{"compound": "SiO₂ on Si₀.₅Ge₀.₅(001) pseudomorphic to Si", "system": "Si dangling bond (backed by two Si and one Ge, a centre of the Pb family) with B in place of the Si (charge 0; 1.2 Å into the Si0.5Ge0.5 from the interface; nearest its centre are B at 0.0 Å, Si at 2.0 Å and Si at 2.0 Å) in a stack", "method": "PBEsol on HSE06 geometries", "remark": "atoms' shifts narrowly missed their lab check; one small model of the interface; the alloy is an ordered stand-in", "defect-induced Si 2p core-level binding energy shift (initial-state approximation, mean of 2 atoms at 2.0 Å from the defect centre) [eV]": -0.08, "defect-induced initial-state Ge 2p CLS of a single atom at 2.1 Å from the centre of the defect [eV]": -0.06, "defect-induced initial-state O 1s CLS of a single atom at 3.0 Å from the centre of the defect [eV]": -0.06, "defect-induced initial-state O 1s CLS of a single atom at 3.3 Å from the centre of the defect [eV]": -0.03, "defect-induced Ge 2p core-level binding energy shift (initial-state approximation, mean of 2 atoms at 3.4 Å from the defect centre) [eV]": -0.01, "defect-induced initial-state Si 2p CLS of a single atom at 3.5 Å from the centre of the defect [eV]": 0.00}
{"compound": "the reaction CH3NC(CH3)NCH2* → CH3NC(CH3)NCH* + H* on Ru(0001)", "method": "optB88-vdW//rev-vdW-DF2", "remark": "the same calculation in rev-vdW-DF2 missed its lab check", "activation barrier relative to the adsorbed reactant [eV]": 0.56, "transition-state energy relative to the gas-phase reactant [eV]": -2.78}
{"compound": "CH3NC adsorbed on Ir(111)", "method": "RPBE//rev-vdW-DF2", "remark": "the same calculation in rev-vdW-DF2 missed its lab check", "formation energy (gas-phase references: CH₄, NH₃, H₂) [eV]": 2.71}
{"compound": "the reaction Mo(NH)Br* → Mo(HBr)N* on Mo/N-terminated β-Mo2N(001)", "method": "RPBE//rev-vdW-DF2", "remark": "this method puts whole depositions too far uphill", "surface reaction energy ΔE, each adsorbate in its own cell [eV]": 2.29}
{"compound": "substitutional N at the O site in a-InGaZnO with In:Ga:Zn = 1:3:2", "system": "at an O site originally bonded to Ga at 1.86 Å, Ga at 1.87 Å, Ga at 2.19 Å, In at 2.30 Å", "method": "DD-PBE0", "remark": "a learned potential made the glass; not checked against measurements, and a related check on crystals missed; a single hole may be bound too weakly; one site in one model; includes a lasting rearrangement of the glass", "effective Hubbard correlation energy U of the defect [eV]": -0.66}
{"compound": "substitutional Mo on one Si site 0.5 Å below the Si-terminated (112) surface of tetragonal MoSi₂", "method": "RPBE on rescaled rev-vdW-DF2 geometries", "remark": "the same calculation in rev-vdW-DF2 missed its lab check on pure metals; metastable, as a structure with a displaced host atom lies lower", "formation energy of substitutional Mo on the Si site (referenced to the elemental solids) [eV]": 1.65, "segregation energy relative to the equivalent site 4.4 Å below the surface (negative if this site is favored) [eV]": -0.53}
{"compound": "clean RuAl(110) with adsorbed COS", "system": "coverage 1.00 per nm², intact", "method": "rev-vdW-DF2", "remark": "the same calculation in r2SCAN+rVV10 missed its lab check; at best metastable, as a reacted form is lower in r2SCAN+rVV10", "binding energy to the surface (negative if bound) [eV]": -1.77}
{"compound": "amorphous In-Zn-O with In:Zn = 1:2", "system": "O atom (bonded to 4 Zn; 3.04 Å from the defect) at an O vacancy holding one H (charge +1; as H on metal; the missing O was bonded to 1 In and 3 Zn; nearest metals Zn at 1.6 Å, Zn at 2.3 Å, In at 2.3 Å, Zn at 2.9 Å and Zn at 3.6 Å)", "method": "r2SCAN meta-GGA", "remark": "not checked against measurements; a learned potential made the glass; includes a lasting rearrangement of the glass; without the cell's charged background, about 0.2 eV higher per unit of positive charge; with the core hole its sign may differ", "initial-state O 1s core-level shift (CLS) from the mean O binding energy in the defect-free film [eV]": -0.04, "ΔE_B(O 1s, initial state) with respect to the same site in the defect-free cell [eV]": 0.12}
{"compound": "reaction SiI₂(g) → SiI(g) + I(g)", "method": "r²SCAN-D4//ωB97X-D3(BJ)", "remark": "not checked against measurements", "bond dissociation energy at 0 K [eV]": 2.85}
{"compound": "elementary step CH₂OH* + * → CHOH* + H* on tetragonal WSi₂(112) with Si termination", "method": "rev-vdW-DF2", "remark": "not checked against measurements; the surface itself rearranges", "surface reaction energy ΔE, each adsorbate in its own cell [eV]": 0.13}
{"compound": "vanadium–cobalt neutral-atom pair in isolation", "system": "lowest electronic state found", "method": "scalar-relativistic r²SCAN", "HOMO energy at 0.2 Å [eV]": -2.98, "HOMO energy at 0.25 Å [eV]": -4.96, "HOMO energy at 0.3 Å [eV]": -5.48, "HOMO energy at 0.35 Å [eV]": -5.93, "HOMO energy at 0.4 Å [eV]": -6.08, "HOMO energy at 0.45 Å [eV]": -4.67}
{"compound": "rearranged OH-terminated amorphous Ta₂O₅ after adsorption of 0.8 HF/nm²", "system": "reaction HF(g) → HF(surface, split or whole), 1.27 nm² cell", "method": "RPBE//r²SCAN+rVV10", "remark": "not checked against measurements; one patch of a glass that a learned potential made", "integral reaction energy at this coverage, averaged from zero coverage [eV]": -0.79}
{"compound": "(001) slab of HfO₂ in the monoclinic P21/c phase between shorted W(110) capacitor plates", "system": "8 cation planes thick, clamped to the polar phase's lattice, twofold axis a along the polar phase's long axis, bcc W strained to fit the film, abrupt single-domain model", "method": "PBEsol on r²SCAN+rVV10 geometries", "remark": "the same calculation in HSE06 missed its lab check", "electron barrier height averaged over both interfaces [eV]": 1.04, "hole Schottky barrier φ_p (top and bottom interface average) [eV]": 2.99}
{"compound": "SiO₂ film on the Si(001) substrate in model 2", "system": "O atom (bonded to 2 Si at 1.62 to 1.73 Å with an angle of 126°; 2.3 Å from the defect's centre; 0.4 Å into the Si from the interface) at interstitial H (charge -1; 2.5 Å into the Si from the interface) in a stack", "method": "r²SCAN ΔSCF on HSE06 geometries", "remark": "atoms' shifts narrowly missed their lab check; one small model of the interface; includes this model's interface dipole", "O 1s binding energy shift relative to the average inside the defect-free amorphous SiO₂ [eV]": -2.38}
{"compound": "4H-SiC", "space_group": "P63mc", "system": "B on C's site next to B on Si's site, in its lowest form at each charge", "method": "r2SCAN meta-GGA", "remark": "the pair may not be bound; not checked against measurements", "lowest diagonal component of the elastic dipole tensor in its principal axes, for charge state -2 and a Fermi level at the valence band edge (positive if it swells the crystal) [eV]": -4.2, "elastic dipole P_mid (intermediate eigenvalue, positive for outward expansion of the crystal), charge -2, E_F = VBM [eV]": -3.7, "largest eigenvalue of the defect force-dipole tensor at charge -2, with the Fermi level at the valence band edge (positive when the defect expands the lattice) [eV]": 4.5}
{"compound": "InGaZnO₄ quenched into the amorphous state at 3 K ps⁻¹", "system": "In atom (bonded to 5 O; to 6 O without the defect; 3.98 Å from the defect) at an O vacancy holding one H (charge +1; as H on metal; the missing O was bonded to 2 Ga and 1 Zn; nearest metals Ga at 1.8 Å, Ga at 2.0 Å, Zn at 2.7 Å, Zn at 2.9 Å and Zn at 3.2 Å)", "method": "r2SCAN meta-GGA", "remark": "such values missed their lab check, which had only other elements; a learned potential made the glass", "¹¹⁵In NMR quadrupolar coupling parameter C_Q [MHz]": -412, "EFG tensor asymmetry": 0.23}
{"compound": "7-layer-thick MoS₂ film stacked AbA-BcB-CaC-AbA-BcB-CaC-AbA", "system": "sites lettered from the bottom, anions in capitals", "method": "r²SCAN+rVV10", "separation of the closest atomic planes of layers 1 and 2 (numbered bottom to top) [angstrom]": 3.104, "separation of the closest atomic planes of layers 2 and 3 (numbered bottom to top) [angstrom]": 3.092, "separation of the closest atomic planes of layers 3 and 4 (numbered bottom to top) [angstrom]": 3.089, "separation of the closest atomic planes of layers 4 and 5 (numbered bottom to top) [angstrom]": 3.089, "separation of the closest atomic planes of layers 5 and 6 (numbered bottom to top) [angstrom]": 3.093, "separation of the closest atomic planes of layers 6 and 7 (numbered bottom to top) [angstrom]": 3.104}
{"compound": "zinc-blende AlP", "system": "Na substituting for Al, charge -2, no free-carrier scattering, 1e20 defects/cm³", "method": "PBEsol (partly with r²SCAN force constants) + T-matrix and Boltzmann transport", "remark": "the same calculation in r2SCAN missed its lab check on dopants that give free carriers; the defect's scattering is probably a little low", "average inverse phonon lifetime due to defects at 1 THz [ns⁻¹]": 0.49, "average inverse phonon lifetime due to defects at 1.5 THz [ns⁻¹]": 4.4, "average inverse phonon lifetime due to defects at 2 THz [ns⁻¹]": 230, "average inverse phonon lifetime due to defects at 3 THz [ns⁻¹]": 100, "average inverse phonon lifetime due to defects at 4 THz [ns⁻¹]": 99, "average inverse phonon lifetime due to defects at 6 THz [ns⁻¹]": 82}
{"compound": "gas-phase protolysis Cu(iPr-amd) + HI → CuI + HiPr-amd", "system": "HiPr-amd: N,N'-diisopropylacetamidine, iPr-amd: N,N'-diisopropylacetamidinate", "method": "collision theory for hard spheres 5 Å across", "remark": "not checked against measurements; no saddle was found, and the real rate may be far lower; the pair may be trapped as a complex", "log10 of an upper limit on the rate constant (cm³ molecule⁻¹ s⁻¹) at 100 °C in the high-pressure limit": -9.6, "log10 of an upper limit on the rate constant (cm³ molecule⁻¹ s⁻¹) at 200 °C in the high-pressure limit": -9.6, "log10 of an upper limit on the rate constant (cm³ molecule⁻¹ s⁻¹) at 300 °C in the high-pressure limit": -9.5, "log10 of an upper limit on the rate constant (cm³ molecule⁻¹ s⁻¹) at 400 °C in the high-pressure limit": -9.5}
{"compound": "bond scission in a free Rh(SiH₃)(CO) molecule to form Rh(CO) and SiH₃", "method": "CCSD(T)//ωB97X-D3(BJ)", "remark": "not checked against measurements; some of this molecule's thresholds have a large triples correction", "bond dissociation energy at 0 K [eV]": 2.98}
{"compound": "TiF* → Ti* + F* step on the mixed N–Ti-terminated TiN(100) slab", "method": "harmonic transition-state theory on optB88-vdW//rev-vdW-DF2", "remark": "the same calculation in rev-vdW-DF2 missed its lab check on barriers", "log10 of the forward rate constant in s⁻¹ at 200 °C": -1.0, "log10 of the forward rate constant in s⁻¹ at 300 °C": 1.3, "log10 of the forward rate constant in s⁻¹ at 400 °C": 3.0, "log10 of the reverse rate constant in s⁻¹ at 300 °C, per site at unit coverages": 10.9}
{"compound": "amorphous In-Ga-O with In:Ga = 1:1", "system": "In atom (bonded to 5 O; 3.65 Å from the defect) at an O vacancy (charge +2; the missing O was bonded to 1 In and 2 Ga; nearest metals In at 2.1 Å, Ga at 2.2 Å, Ga at 2.3 Å, Ga at 2.7 Å and Ga at 3.2 Å)", "method": "r2SCAN meta-GGA", "remark": "not checked against measurements; a learned potential made the glass; includes a lasting rearrangement of the glass; without the cell's charged background, about 0.2 eV higher per unit of positive charge; with the core hole its sign may differ", "initial-state In 1s core-level shift (CLS) from the mean In binding energy in the defect-free film [eV]": -0.08, "ΔE_B(In 1s, initial state) with respect to the same site in the defect-free cell [eV]": 0.15}
{"compound": "amorphous 2:1:2 indium-gallium-zinc oxide", "system": "O atom (bonded to 1 In, 1 Ga and 1 Zn at 1.90 to 2.08 Å), defect-free, quenched sample 1", "method": "HSE06 on r²SCAN geometries", "remark": "such values missed their lab check; a learned potential made the glass", "¹⁷O quadrupole coupling constant (C_Q) [MHz]": 3.29}
{"compound": "tellurium–iodine neutral-atom pair in isolation", "system": "lowest electronic state found, the interaction energy over the bare nuclei's repulsion", "method": "scalar-relativistic r²SCAN", "remark": "not checked against measurements", "screening function Φ(R = 0.35 Å)": 0.0874, "screening function Φ(R = 0.4 Å)": 0.0702, "screening function Φ(R = 0.45 Å)": 0.0569, "screening function Φ(R = 0.5 Å)": 0.0467, "screening function Φ(R = 0.6 Å)": 0.0315, "screening function Φ(R = 0.7 Å)": 0.0219}
{"compound": "α-cristobalite SiO2(101) with 4.9 single silanols per nm²", "system": "N atom (in C10H25HfN2O; bonded to 2 C and Hf; one of 2 alike) of the adsorbed product of the step O-Hf(NEtMe)3* + tBuOH → O-Hf(NEtMe)2(OtBu)* + HNEtMe (earlier: Hf(NEtMe)4 binds at O-H and loses NEtMe as HNEtMe), coverage 0.61 per nm²", "method": "r²SCAN ΔSCF on r²SCAN+rVV10 geometries", "remark": "its lab check passed, but had no case like this; the product may have lower forms", "N 1s core ionization energy (relative to the vacuum level of the surface with no adsorbate, calibrated using one experimental peak) [eV]": 402.63}
{"compound": "reaction Mo(CH2CHCH2)Cp(CO)2* → Mo(CH2CHCH)Cp(CO)2* + H* on Mo(110) precovered with 11.4 H per nm²", "system": "1.75 nm² cell", "method": "rev-vdW-DF2", "remark": "this method missed its lab check on clean surfaces' barriers; an adsorbed state may be short-lived", "activation barrier relative to the adsorbed reactant [eV]": 0.40}
{"compound": "amorphous Zr₂Al₂O₇ with one added Na atom", "system": "charge +1, mean over cells' lowest sites", "method": "r2SCAN meta-GGA", "remark": "this method missed its lab check; a learned potential made the glass", "shortest interatomic distance from Na [angstrom]": 2.12}
{"compound": "aqueous conversion of [CdCl2(OH)(H2O)2]⁻ (trigonal bipyramidal, singlet) to [CdCl2(OH)(H2O)]⁻ (tetrahedral, singlet)", "system": "balanced by liquid water", "method": "PBE0-D3(BJ)/SMD//B3LYP-D4 with no outer waters", "remark": "not checked against measurements", "standard free energy change ΔG° at 25 °C [kJ/mol]": -4.3}
{"compound": "Al₃Li", "space_group": "Pm3̄m", "system": "randomly located aluminum vacancy defects (V_Al), 5.8 per 100 lattice sites, or 8% of the Al sites", "method": "DFT (PBEsol)", "electronic density of states at the Fermi energy, N(E_F) [states/(eV atom)]": 0.35}
{"compound": "the reaction HMe-amd* → Me-amd* + H* on Si-terminated NiSi2(111)", "system": "HMe-amd: N,N'-dimethylacetamidine, Me-amd: N,N'-dimethylacetamidinate", "method": "rev-vdW-DF2", "remark": "not checked against measurements", "surface reaction energy ΔE, each adsorbate in its own cell [eV]": -0.34}
{"compound": "amorphous 5:1:3 indium-gallium-zinc oxide", "system": "Ga atom (bonded to 5 O; 2.50 Å from the defect) at an O vacancy (charge +2; the missing O was bonded to 3 In and 1 Ga; nearest metals In at 2.3 Å, In at 2.3 Å, Ga at 2.5 Å, In at 2.6 Å and In at 3.4 Å)", "method": "r2SCAN meta-GGA", "remark": "not checked against measurements; a learned potential made the glass; without the cell's charged background, about 0.2 eV higher per unit of positive charge; with the core hole its sign may differ", "initial-state Ga 1s core-level shift (CLS) from the mean Ga binding energy in the defect-free film [eV]": 0.25, "ΔE_B(Ga 1s, initial state) with respect to the same site in the defect-free cell [eV]": 0.19}
{"compound": "tetragonal (P42/nmc) ZrO₂ doped with 12.5 cation% Ce clustered on neighboring cation sites", "system": "stress-free, Zr28Ce4O64 cell", "method": "DFT (PBEsol)", "remark": "the same calculation in r2SCAN+rVV10 missed its lab check", "relative energy (polar Pca2_1 phase = 0) [meV per formula unit]": 4.3}